## aminated m-HfO2(001) (3.8 μ-NH2 nm⁻², 3.8 μ-OH nm⁻²), surface Hf atom (bonded to 5 O and N, and to S of the adsorbate; 1.3 Å below the adsorbate-free surface's top heavy atom) beside intact adsorbed H2S, surface coverage 0.95 nm⁻²
PBEsol ΔSCF on r2SCAN+rVV10 geometries results
remark: its lab check passed, but had no case like this; the surface is metastable, as it has a lower form; its calibration, in a metal, may not carry over; less sure for a transition metal in a compound
BE(Hf 4f7/2) relative to E_vac of the surface prior to adsorption (single-line experimental calibration): 20.23 eV

## hydroxylated α-cristobalite SiO2(101) (single silanols, 4.9 OH/nm²), Hf atom (in C8H20HfN2; bonded to 2 N, and to 2 O of the surface) of the adsorbed product of the step O-Hf(NEt2)3* + H → O-Hf(NEt2)2* + HNEt2 (earlier: Hf(NEt2)4 binds at O-H and loses NEt2 as HNEt2), surface coverage 0.61 nm⁻²
PBEsol ΔSCF on r2SCAN+rVV10 geometries results
remark: its lab check passed, but had no case like this; its calibration, in a metal, may not carry over; the product may have lower forms; about the mean of a spin-split line; less sure for a transition metal in a compound
BE(Hf 4f7/2) relative to E_vac of the surface prior to adsorption (single-line experimental calibration): 20.33 eV